First-principles data

| crystal | space group | method | ionisation energy by G0W0 [eV] | electron affinity by G0W0 [eV] |
|---|---|---|---|---|
| YBi2ReO8(001) | P-1, #2 | G0W0@r2SCAN, with the vacuum from r2SCAN | 8.88 | 5.05 |